DFT results

1. HgPd2F6 (P21/m): r²SCAN largest atomic moment 1.31 μB, magnetisation 0.00 T, lead of parallel spins over the best other order -165 meV per magnetic atom
2. AlErSi (No. 63): r²SCAN volume 19.0 Å³ per atom
3. ZnGeAs2 (No. 6): rev-vdW-DF2 formation energy -0.13 eV per atom [observed: ZnGeAs2 (I-42d): formation enthalpy = -73.2 kJ/mol]
4. CsWCl5 (C2/m): r²SCAN+rVV10 net magnetic moment 0.00 μB per atom
5. Cu2O2Cl (No. 11): r²SCAN volume 15.7 Å³ per atom
6. Ti2BiKO6 (No. 51): GGA-PBEsol formation energy -2.53 eV per atom
7. MnRb2Cl5 (No. 63): r²SCAN+U (remark: the magnetic order is undecided) net magnetic moment 0.50 μB per atom
8. AlPd2NaO6 (No. 12): r²SCAN+rVV10 density 4.81 g/cm³, cohesive energy 4.56 eV/atom
9. RaBaI3 (Cmc21): r²SCAN+rVV10 (remark: the crystal is unstable) energy to give off solid I 3.01 eV per atom
10. FeCuI3 (No. 20): r²SCAN+rVV10 volume 32.2 Å³ per atom
11. SrCe4O9 (I-4): HSE calculated band gap 3.59 eV
12. Cu(OH)F (P21/c): r²SCAN+rVV10 density 4.29 g/cm³, energy above competing phases -11 meV/atom, cohesive energy 3.88 eV/atom